HSE06 run on orthorhombic CdLa in Cmcm, orthorhombic finished: calculated energy band gap = 0.00 eV
vdW-DF-cx run on triclinic Nb2Pd3O8 in P-1, triclinic finished: calculated smallest valence-to-conduction band gap at the same k-point = 0.445 eV
PBEsol run on orthorhombic AlZn2Sr2 in Immm, orthorhombic finished: ρ(300 K) = 38.1 uOhm cm
PBEsol run on Ga2Al3N5 in Imm2, at 15 GPa (remark: without LO-TO splitting) finished: highest-frequency Γ mode without LO–TO splitting = 826 cm^-1